Calculated properties

## elementary step Ru(CH2CHCH2)* + O* → Ru(CH2CHCH)* + OH* on Ru(0001)
r2SCAN+rVV10//rev-vdW-DF2 results
remark: the same calculation in rev-vdW-DF2 missed its lab check
activation barrier from the separately adsorbed reactants: 1.69 eV

## elementary step CH2* + O* → CH* + OH* on Mo(111)
RPBE//rev-vdW-DF2 results
activation barrier from the separately adsorbed reactants: 0.70 eV

## the reaction RhCp(CO)2* + O* → Rh(cyclo[CCHCHCHCH])(CO)2* + OH* on Rh(111) precovered with 5.1 O per nm², 1.57 nm² cell
RPBE//rev-vdW-DF2 results
activation barrier from the separately adsorbed reactants: 2.05 eV

## surface reaction of acac ligands with adsorbed CH3CH2OH to adsorbed Hacac and CH3CH2O on Ir(111), Hacac: acetylacetone (enol), acac: acetylacetonate
rev-vdW-DF2 results
remark: this method missed its lab check; the saddle is only one stage's, and another may be higher; DFT didn't follow the whole path; the top lies below the separated reactants or products
activation barrier from the separately adsorbed reactants: -0.09 eV

## reaction TiCpCl2* + Al(CH3)2Cl2* → Ti(CH3)CpCl2* + Al(CH3)Cl2* on Al-terminated Al3Ti(110)
RPBE//rev-vdW-DF2 results
remark: only an estimate, as no saddle converged; further bonds break past the saddle
activation barrier from the separately adsorbed reactants: 2.18 eV

## reaction Ni(acac)* + O* → Ni* + CH3C(O)2CHC(CH3)O* on Ni(111), acac: acetylacetonate
optB88-vdW//rev-vdW-DF2 results
remark: the same calculation in rev-vdW-DF2 missed its lab check; only an estimate, as no saddle converged
activation barrier from the separately adsorbed reactants: 1.87 eV

## the reaction TaCl5* + AlI2* → TaCl4* + AlClI2* on Al-terminated Al3Ta(110)
rev-vdW-DF2 results
remark: this method missed its lab check
activation barrier from the separately adsorbed reactants: 0.10 eV